First-principles data

According to r2SCAN on HSE06 geometries, Sb on Si's site next to interstitial C in diamond cubic Si in Fd-3m (charge 0, spin 1/2, about Cs symmetry, nucleus: Si with 4 Si at 2.34 to 2.36 Å, 5.69 Å from the atom with the most spin, mean of 2 alike) has a Voronoi atomic spin population ρ of 0.011 electrons.
According to rev-vdW-DF2, (CH$_3$)$_3$CN adlayer/MoSi$_2$(10$\bar{1}$1) (hexagonal phase, Si-terminated) (surface cell area 1.78 nm²) has a work function Φ at 2.2 nm⁻² of 3.90 eV, a mean net charge per adsorbate from Bader analysis, coverage 2.2 per nm² of -1.43 e, a work function Φ at 2.8 nm⁻² of 3.76 eV, a mean net charge per adsorbate from Bader analysis, coverage 2.8 per nm² of -1.44 e, a work function Φ at 3.4 nm⁻² of 3.61 eV and a mean net charge per adsorbate from Bader analysis, coverage 3.4 per nm² of -1.44 e.